Simulation summary

formula & symmetry & functional & p-type doping limit above the VBM [eV] \\
\hline
monoclinic SiSe (silicon monoselenide) & P2$_{1}$/c, No. 14 & the study of doping limits (r2SCAN+rVV10, against HSE06's band edges) & -1.32 \\